Simulation summary

According to r2SCAN+U+rVV10, RbMgNiCl6 (C2) has a principal component of the electric field gradient at the rubidium site of -4.00 ×10²¹ V/m², an electric field gradient asymmetry η at the rubidium nucleus of 0.16, an abs(C_Q) for Rb of 12.9 MHz, a highest Rb NQR frequency of 6.48 MHz, a principal component of the electric field gradient at the magnesium site of 0.66 ×10²¹ V/m² and an electric field gradient asymmetry η at the magnesium nucleus of 0.83.

At the r2SCAN+U level, FeP2O7 (Cc) shows a principal component of the electric field gradient at the iron site of 4.46 ×10²¹ V/m² and an electric field gradient asymmetry η at the iron nucleus of 0.64.